DFT results

DFT-r2SCAN gives LaMoN3 in Pm an effective mass of holes in the [101] direction of 0.66 m_0, an effective hole mass parallel to b of 0.70 m_0 and a hole effective mass mh* at 2° to the [10−1] axis of 33 m_0.

DFT-r2SCAN predicts that CaPuV2O8 in I-4m2 has a m* of holes parallel to the (001) plane of 11 m_0 and a hole mass parallel to the c-axis of 17 m_0.